{"formula": "germanium (100) surface in the 2×1 reconstruction with one hydrogen atom at each end of every dimer", "case": "etch step (*Ge)2(*GeH)Ge• + SF4(g) → (*Ge)2(*GeH)GeF + SF3(g) (the dangling bond taking F from SF4), supercell cross-section 1.28 nm²", "xc": "HSE06-D3(BJ)//r2SCAN+rVV10", "remark": "this method missed its lab check on barriers; semilocal DFT tends to lower or remove radicals' barriers", "activation energy from the adsorbed state [eV]": 0.61, "ΔE‡ measured from the separated reactants [eV]": 0.23, "overall activation energy (maximum energy rise from any state to any later state, desorption included) [eV]": 0.61}
{"formula": "α-cristobalite SiO₂(101) with a single-silanol density of 4.9 nm⁻²", "case": "reaction O-H* + GeCl4 + MeNH2 → O-GeCl3* + MeNH2·HCl (first ligand exchange), slab area 1.63 nm² per cell", "xc": "HSE06-D3(BJ)//r2SCAN+rVV10 with a CCSD(T) cluster correction", "remark": "r2SCAN+rVV10 missed its lab check on barriers", "activation energy from the adsorbed state [eV]": 0.49, "E(TS) − E(separated reactants) [eV]": -0.92, "transition-state energy relative to the adsorbed products [eV]": 0.99, "overall activation energy (maximum energy increase from any state to any later state, including desorption) [eV]": 1.44}